{"formula": "Si3N4/Al0.25Ga0.75N structure with polar interfaces", "case": "Ga atom (bonded to 4 N at 1.91 to 1.94 Å; 1.9 Å from the defect's centre; 1.5 Å into the Al0.25Ga0.75N from the interface at the N face (000-1) of Al0.25Ga0.75N) at an N dangling bond (backed by three Ga) (charge 0; spin moment 1 μB; 1.0 Å into the Al0.25Ga0.75N from the interface at the N face (000-1) of Al0.25Ga0.75N) in a stack", "xc": "HSE", "remark": "one small model of the interface", "intrinsic-atomic-orbital (IAO) charge of Ga (ground state) [e]": 0.90}